{"formula": "orthorhombic nickel aluminum oxide", "sg": "Imma, orthorhombic", "case": "start: r²SCAN", "xc": "G0W0 from r2SCAN", "Eg (G0W0/r2SCAN) [eV]": 5.35, "smallest same-spin direct gap from G0W0 on top of r²SCAN [eV]": 5.35, "CBM spin splitting (G0W0, r²SCAN starting point) [eV]": 0.00, "VBM spin splitting from G0W0 with an r2SCAN starting point [eV]": 0.00, "experimental value": "NiAl2O4 (spinel, Fd-3m): optical gap = 3.34 eV (ceramic, 298 K, UV-Vis absorption)"}